When NiIr (P4/mmm) is calculated with SevenNet-l3i5 (machine-learned potential), the compression modulus is 261 GPa. We ran DFT-LDA on α-Ca and found that its compression modulus is 23 GPa. When it is measured, the bulk modulus is 17.5 GPa (298 K).